Calculated properties

1. CdSnSiGeO7 in P1: DFT-r2SCAN energy relative to the composition-weighted average of CdSnGe2O7 and CdSnSi2O7 in their C2 forms 2.014 meV atom⁻¹